Mg2Pt5Ge [Cmmm], (110) surface
functional: r2SCAN
surface energy γ: 1.7 J m-2

Be2Si2AsP3 [C2], gap: HSE06, wavelength: 589, thickness: 500
functional: r2SCAN
computed Kane parameter Ep for the transition across the lowest direct bandgap: 0.03 eV

tetragonal AgCuCdGeSe4 [I-4], neutral vacant Cu site
functional: r2SCAN
ΔM_tot per vacancy: 0.00 μB

orthorhombic TiRh5 [Cmmm]
functional: r2SCAN
crystal density: 11.20 g/cm3
energy relative to competing phases: 23 meV/atom
crystal binding energy relative to isolated atoms: 5.75 eV atom⁻¹
electronic density of states at the Fermi level N(EF): 1.05 per eV per atom

orthorhombic LiSrAs [Pnma]
functional: the study of doping limits (r²SCAN, against HSE06's band edges)
depth of the n-type pinning level below the bottom of the conduction band: -0.08 eV
E_pin(p-type) − E_VBM: -0.76 eV

CsCl-type HfCo(110) slab
functional: r2SCAN
Ead (intact H2O, r2SCAN): -0.95 eV

orthorhombic SnIrSe [Pbca], against: InP
functional: G0W0@r²SCAN
computed Eg^G₀W₀: 1.10 eV

hexagonal AlTe [P6_3/mmc]
functional: optB86b-vdW
net spin moment: 0.0 μ_B/atom

antiperovskite Sc3InN, O interstitial
functional: revTPSS
single-atom oxygen binding energy in the host: 3.69 eV
volume change on inserting one O atom: 5.4 Å^3
change in the cell's net magnetic moment due to a single oxygen interstitial: 0.00 μB

triclinic AgHg3Cl8(10-1) slab [P-1]
functional: r²SCAN+rVV10
χ (semilocal DFT): 6.74 eV
E_vac − E_VBM (semilocal DFT): 7.41 eV

rhombohedral Li4CdO3 [R-3m]
functional: r2SCAN
modulus of elasticity in shear: 61 GPa
Young's modulus: 153 GPa

monoclinic Y2OS2(011) slab [P2_1/c]
functional: r2SCAN
surface energy γ: 0.8 J m-2

monoclinic Hf2ZrN(30-1) slab [C2/c]
functional: r2SCAN
surface energy γ: 2.2 J m-2

orthorhombic LaSb3O9 [Cmcm]
functional: HSE06
computed band-gap energy: 3.6 eV

L12 ScGa3(211) slab
functional: r2SCAN
surface energy γ: 1.1 J m-2

MgCdSi2As4 [I-4], Na on Cd's site
functional: the study of a defect (r²SCAN, against HSE06's band edges, with one trapped carrier's self-interaction removed)
defect formation energy E_f (EF at midgap, most favorable chemical potentials): 0.67 eV
formation energy of the defect on its preferred site (Fermi level at midgap, most favourable chemical potentials): 0.67 eV

La2Te2S [Cmc21], (001) surface
functional: r²SCAN+rVV10
surface energy γ: 0.6 J m-2

SrAl5 [P6/mmm], (21-30) surface
functional: r²SCAN+rVV10
work function φ: 3.6 eV

Ta2ReOs [Fm-3m], dilute Cu solute
functional: r2SCAN
solution enthalpy ΔH_sol of copper: -0.15 eV
solution enthalpy ΔH_sol of Cu at the solid solubility limit: -0.15 eV
Cu solute misfit volume ΔV: -4.7 Å^3
excess of the dissolution enthalpy at saturation over its element-referenced value: 0.00 eV

monoclinic Dy2O3 [C2/m]
functional: HSE06
remark: 4f levels left out
computed minimum direct band gap: 5.76 eV
computed Eg (with SOC): 5.54 eV
measured: Dy2O3 (Ia-3): band gap = 4.9 eV, band gap = 5.0 eV

orthorhombic Ca2Si
functional: r2SCAN
modulus of elasticity in shear: 24 GPa
Young's modulus: 60 GPa

β-Ga2O3 [C2/m], Na incorporated on the Ga sublattice
functional: r²SCAN, against HSE06's band edges
min(ET − EV, EC − ET) for the deepest defect level: 1.91 eV

monoclinic LaSbO3 [P2_1/m]
functional: G0W0@r²SCAN, before the exciton
computed G0W0 band gap without excitonic effects: 3.67 eV

cubic Sc4Sb3 [I-43d]
functional: r²SCAN+rVV10
minimum swap energy ΔE_swap over pairs of unlike atoms: 4.33 eV

tetragonal LiEr3In4 [P4/mmm]
functional: r²SCAN+rVV10
ΔHf: -0.5 eV atom⁻¹

monoclinic ordered Mg0.25Zn0.75O [Cm]
functional: G0W0@r²SCAN (with r²SCAN's spin-orbit coupling added)
computed spin-orbit-corrected G0W0 minimum direct gap: 3.63 eV
computed direct QP gap minus fundamental QP gap (G_0W_0, SOC included): 0.00 eV

Hf5Si3 [P63/mcm]
functional: PBEsol
ΔHf: -0.8 eV atom⁻¹
measured: formation enthalpy = -559 kJ/mol (298 K)

tetragonal BiAl2S4(100) slab [P4/nnc]
functional: r²SCAN+rVV10
ionization potential (IP): 6.6 eV

distorted infinite-layer CaFeO2(110) slab
functional: r2SCAN
remark: about 2.1 eV less on a face of like energy
χ (semilocal DFT): 3.83 eV
E_vac − E_VBM (semilocal DFT): 4.90 eV

cubic V3Co(210) slab [Pm-3n], no spin
functional: r2SCAN
work function φ: 4.2 eV

stannite-type Cu2MnGeTe4
functional: r2SCAN
crystal density: 5.70 g/cm3
energy relative to competing phases: 22 meV/atom
crystal binding energy relative to isolated atoms: 3.22 eV atom⁻¹

hexagonal Zn2Ti3O8 [P6_3mc]
functional: r²SCANh
V/N: 11 Å3/atom